| compound | symmetry | expt. | theory | result |
|---|---|---|---|---|
| Mn3InB | Pm-3m | - | DFT (r2SCAN) | mass density 6.79 g/cm^3; energy above the convex hull of competing phases 54 meV per atom; cohesion energy 3.81 eV/atom; density of states at the Fermi level 0.37 per eV per atom |
| LiClO4 | P-43m | LiClO4 (Pnma): density 2.43 g/cm³ (298 K) | DFT (r2SCAN) | mass density 2.62 g/cm^3; energy above the convex hull of competing phases 159 meV per atom; cohesion energy 2.92 eV/atom |
| CrLaS3 | Cmcm | CrLaS3 (monoclinic, P21/c): density 4.22 g/cm³ (single crystal, X-ray density) | DFT (r2SCAN) | mass density 4.74 g/cm^3; cohesion energy 5.02 eV/atom |
| Pb2Pt13Gd3 | Imm2 | - | DFT (r2SCAN) | mass density 17.13 g/cm^3; energy above the convex hull of competing phases 9 meV per atom; cohesion energy 5.84 eV/atom; density of states at the Fermi level 0.48 per eV per atom |
| anatase TiO2 | - | density 3.8 g/cm³ (anatase), cohesive energy 6.5625 eV per atom (anatase, 0 K) | DFT (PBE) | mass density 3.79 g/cm^3; energy above the convex hull of competing phases 6 meV per atom; cohesion energy 6.89 eV/atom |
| Ni8Mn5Ge3 | Pm-3m | - | r2SCAN+rVV10 | mass density 8.31 g/cm^3; energy above the convex hull of competing phases 41 meV per atom; cohesion energy 4.58 eV/atom; density of states at the Fermi level 0.66 per eV per atom |
| CdRb2O2 | Pbcn | - | DFT (r2SCAN) | mass density 4.94 g/cm^3; energy above the convex hull of competing phases -23 meV per atom; cohesion energy 2.90 eV/atom |
| Hg2O | P6_122 | - | r2SCAN+rVV10 | mass density 12.20 g/cm^3; energy above the convex hull of competing phases 17 meV per atom; cohesion energy 1.73 eV/atom |
| BeLiBO3 | P-1 | - | DFT (r2SCAN) | mass density 2.46 g/cm^3; energy above the convex hull of competing phases 10 meV per atom; cohesion energy 6.04 eV/atom |
| MnCuF4 | P2_1/c | - | DFT (r2SCAN) | mass density 4.72 g/cm^3; energy above the convex hull of competing phases 18 meV per atom; cohesion energy 4.14 eV/atom |
| CaLiSb | F-43m | - | DFT (r2SCAN) | mass density 3.13 g/cm^3; energy above the convex hull of competing phases 114 meV per atom; cohesion energy 3.07 eV/atom |
| Li2NiSn | F-43m | - | DFT (r2SCAN) | mass density 5.53 g/cm^3; energy above the convex hull of competing phases 11 meV per atom; cohesion energy 3.09 eV/atom; density of states at the Fermi level 0.42 per eV per atom |
| CrAsO4 | P-42_1m | - | r2SCAN+U | mass density 5.54 g/cm^3; energy above the convex hull of competing phases -44 meV per atom |
| Ba3Zr2S7 | I4/mmm | - | r2SCAN+rVV10 | mass density 4.26 g/cm^3; energy above the convex hull of competing phases 7 meV per atom; cohesion energy 5.55 eV/atom |
| BiZr2Te | P-6m2 | - | DFT (r2SCAN) | mass density 8.48 g/cm^3; energy above the convex hull of competing phases 86 meV per atom; cohesion energy 4.66 eV/atom; density of states at the Fermi level 0.98 per eV per atom |
| MgGa2S4 | I-4 | - | DFT (r2SCAN) | mass density 3.12 g/cm^3; energy above the convex hull of competing phases 6 meV per atom; cohesion energy 3.82 eV/atom |
| BiCd2O6As | Cmc2_1 | - | DFT (r2SCAN) | mass density 7.09 g/cm^3; energy above the convex hull of competing phases -33 meV per atom; cohesion energy 3.84 eV/atom |
| LiFe3As2 | P4mm | - | DFT (r2SCAN) | mass density 6.54 g/cm^3; cohesion energy 3.78 eV/atom; density of states at the Fermi level 0.405 per eV per atom |
| Cu2RbBr3 | Cmcm | - | DFT (r2SCAN) | mass density 4.39 g/cm^3; cohesion energy 3.00 eV/atom |
| Pa2CdO6 | I4_1/amd | - | DFT (r2SCAN) | mass density 7.10 g/cm^3; cohesion energy 6.60 eV/atom |
| ZrBiF7 | Cmcm | - | DFT (r2SCAN) | mass density 4.26 g/cm^3; energy above the convex hull of competing phases 70 meV per atom; cohesion energy 4.91 eV/atom |
| Fe5Cu3S8 | Pmc2_1 | - | DFT (r2SCAN) | mass density 4.12 g/cm^3; energy above the convex hull of competing phases 2 meV per atom; cohesion energy 4.22 eV/atom |
| Na2SrAsO4F | I4/mcm | - | DFT (r2SCAN) | mass density 4.14 g/cm^3; energy above the convex hull of competing phases 27 meV per atom; cohesion energy 4.52 eV/atom |
| AlCuLa2O6 | R-3 | - | DFT (r2SCAN) | mass density 6.82 g/cm^3; energy above the convex hull of competing phases 51 meV per atom; cohesion energy 6.13 eV/atom |